## α-aluminum oxide (space group R-3c), Vac_O-Y_Al complex, μ_tot(q = +3) = 1 μB, μ_tot(q = +2) = 0 μB
hybrid DFT (HSE06) results
remark: such values missed their lab check
ħω_eff, charge state q = +3, along the +3/+2 configuration coordinate: 55 meV
relaxation energy in charge state +2, from the equilibrium geometry of charge state +3: 1.56 eV
mean number of phonons emitted (Huang–Rhys factor) on relaxing in charge state +2 from the charge +3 geometry: 22
ħω_eff, charge state q = +2, along the +3/+2 configuration coordinate: 63 meV
full width at half maximum of the emission band at 0 K for electron capture at charge +3: 0.80 eV

## Si–N scission reaction between F⁻ and a water-solvated silicon nitride cluster (Si(NH2)3-NH2), plus 3 explicit H2O, etchant conc. 1 M, proceeding associatively
ωB97M-V/SMD//B3LYP-D4 results
remark: this method missed its lab check
free energy of adduct intermediate IM3 with respect to the isolated reactants at 25 °C: 39.2 kJ mol⁻¹

## Si2Cl6* → 2 SiCl3* on mixed Co/Si-terminated CoSi(100) with 3.4 CO/nm² preadsorbed, in-plane cell area 1.17 nm²
harmonic transition-state theory on RPBE//rev-vdW-DF2 results
remark: only an estimate, as no saddle converged; may be too fast, as any rise to the separated fragments isn't counted; the reactant is unbound in this method, so this means little
log10(k_1/s⁻¹), forward step, T = 200 °C: 1.0
log10(k_1/s⁻¹), forward step, T = 300 °C: 3.1
log10(k_1/s⁻¹), forward step, T = 400 °C: 4.5

## rutile stannic oxide, Rh_Sn, charge 0, spin 1/2, about D2h symmetry, nucleus: O with 1 Rh at 2.01 Å and 2 Sn at 2.06 to 2.07 Å, 2.01 Å from the atom with the most spin, mean of 4 alike
hybrid DFT (HSE06) results
Fermi contact hyperfine coupling a_iso of ¹⁷O: -2.18 MHz
uniaxial hyperfine constant b of the oxygen-17 nucleus (A∥ = a + 2b): -5.25 MHz
oxygen-17 quadrupole coupling constant (QCC): 7.54 MHz
asymmetry parameter η: 0.40
integrated spin magnetization in the atom's Voronoi volume: 0.021 electrons
p-orbital spin population in the atom's PAW sphere: 0.016 electrons

## CH3Br adsorbed on the Si-terminated Mo5Si3(110) surface
rev-vdW-DF2 results
smallest bond length between Br of the adsorbate and Mo of the surface: 2.68 angstrom
longest intra-adsorbate C-H bond length: 1.10 angstrom
C–Br bond length in the adsorbate: 2.03 angstrom

## gaseous BCl2(OiPr), name: dichloro(isopropoxy)borane
binary-encounter-Bethe (BEB) theory on G0W0 levels//ωB97X-D3(BJ) results
remark: not checked against measurements
total electron ionization cross section at 12 eV: 0.0829 Å²
total electron ionization cross section at 15 eV: 1.70 Å²
total electron ionization cross section at 20 eV: 5.78 Å²
total electron ionization cross section at 30 eV: 11.9 Å²
total electron ionization cross section at 50 eV: 17.0 Å²
total electron ionization cross section at 70 eV: 18.1 Å²

## amorphous InGaZnO4 with 6.9 OH/nm², band of the O-H stretch of OH bonded to two Zn (mixed with the O-H stretch of OH bonded to Ga and In; one mode per cell) at the reacting site after the step O-H* + O-SiH3* → (O)2SiH2* + H2 (earlier: SiH3(NiPr2) binds at O-H and loses NiPr2 as HNiPr2), in-plane cell area of 1.2 nm²
r2SCAN+rVV10 results
remark: such values missed their lab check in r2SCAN+rVV10; one small patch, and a learned potential made the glass; the product may have lower forms
wave number (harmonic): 3769 cm⁻¹
Morse-estimated fundamental ν_01: 3580 cm⁻¹
harmonic frequency with H replaced by D: 2744 cm⁻¹

## hydroxylated monoclinic HfO2(-111), with 2.3 terminal OH and 2.3 bridging OH per nm², Cl atom (bonded to Si; accepting an H bond from O) of intact adsorbed SiMeCl3, coverage 0.76 per nm²
PBEsol ΔSCF on r2SCAN+rVV10 geometries results
remark: not checked against measurements; at best metastable, as a reacted form is lower
core-level Cl 2p3/2 binding-energy shift (relative to Cl bonded to Si in gaseous SiMeCl3): -2.19 eV

## polar Pca2₁ phase of Hf0.5Zr0.5O2 with 6.25 cat.% Sc and H on 3.12% of anion sites, zero stress, one Hf15Zr15Sc2O62H2 SQS supercell, best unconstrained minimum-energy path found for switching 32 f.u.
DFT (PBEsol) results
remark: not checked against measurements
switching barrier E_b: 48.6 meV per formula unit

## gas-phase ion-pair formation e⁻ + LaCl3(PMe3) → LaCl2(PMe3)⁺ + Cl⁻ + e⁻
PBE0-D3(BJ)//ωB97X-D3(BJ) results
remark: not checked against measurements
reaction threshold energy from thermochemistry at 0 K: 6.93 eV

## bilayer of H-MoSeTe (Te-Mo-Se from the bottom) on H-MoSeTe (Se-Mo-Te from the bottom) in AbA BaB stacking, stacking written from the bottom layer up, anion sites capitalized
rev-vdW-DF2 with spin-orbit coupling results
remark: not checked against measurements
energy of the valence band top at K measured from the vacuum level above: -5.596 eV
layer 1 contribution to the VBM (layers counted from the bottom): 50 %
layer 2 contribution to the VBM (layers counted from the bottom): 50 %
energy of the conduction band bottom at 0.58 of the Γ-to-K line with the top-side vacuum level set to zero: -4.580 eV
layer 1 contribution to the CBM (layers counted from the bottom): 50 %
layer 2 contribution to the CBM (layers counted from the bottom): 50 %

## a-In–Ga–Zn–O with cation ratio In:Ga:Zn = 2:3:1, Ga atom (bonded to 4 O; 3.08 Å from the defect) at interstitial H (charge +1; as a hydroxyl; nearest metals Zn at 2.3 Å, Ga at 2.6 Å, In at 2.6 Å, In at 2.7 Å and Ga at 2.9 Å)
DFT (r2SCAN) results
remark: such values missed their lab check; a learned potential made the glass
⁷¹Ga quadrupole coupling constant (C_Q): 17.0 MHz
electric field gradient asymmetry parameter: 0.65

## beta-Ga2O3 (space group C2/m), C on O's site next to Ti on Ga's site, charge 0, spin 1/2, on the Ga site with 6 O at a mean 2.00 Å and the O site with 3 Ga at a mean 1.87 Å, about Cs symmetry, nucleus: Ga with 3 O at 1.86 to 1.89 Å and 1 C at 1.89 Å, 1.89 Å from the atom with the most spin, mean of 2 alike
hybrid DFT (HSE06) results
remark: this charge is never the stable one; the isotropic part lacks core polarization
isotropic hyperfine parameter a(⁶⁹Ga): -123 MHz
⁶⁹Ga anisotropic hyperfine parameter b (A∥ = a + 2b): 3.99 MHz

## alpha-quartz SiO2 (space group P3221), Al on Si's site next to interstitial K, charge +1, spin 1/2, about C1 symmetry, nucleus: Si with 4 O at 1.60 to 1.63 Å, 3.47 Å from the atom with the most spin
hybrid DFT (HSE06) results
remark: HSE06, which gave the structure, may spread the hole too far; the isotropic part lacks core polarization
smallest-magnitude principal value of the ²⁹Si hyperfine tensor: 12.1 MHz
intermediate-magnitude principal value of the ²⁹Si hyperfine tensor: 13.0 MHz
largest-magnitude principal component of A(²⁹Si): 13.9 MHz

## F-43m InSb containing 4.5×10²⁰ cm⁻³ of Si_Sb defects (3.12% of Sb sites), periodically arranged neutral impurities, cell dimensions from r2SCAN+rVV10 for the undoped crystal, no spin-orbit interaction
HSE06 on r2SCAN geometries results
remark: not checked against measurements
VBM energy of the doped crystal relative to the pristine VBM, after alignment at the host cores: 0.060 eV
Bloch character retained by the valence band edge: 99 %
percentage contribution of silicon to the valence band maximum (VBM): 1.5 %
doping-induced conduction band edge shift (aligned at the host cores): 0.043 eV
spectral weight retained by the conduction band edge: 100 %
Si character at the bottom of the conduction band: 1.3 %

## 4H-silicon carbide, Ba_C, 4H, C(h) site, charge state +2, 2 unpaired electrons
hybrid DFT (HSE06) results
remark: from a small supercell, whose images affect the defect strongly
smallest eigenvalue of the on-site force-constant matrix of Ba: 9.9 eV/Å²
on-site IFC of Ba (intermediate axis): 10.0 eV/Å²
on-site force constant of Ba along the stiffest direction: 10.5 eV/Å²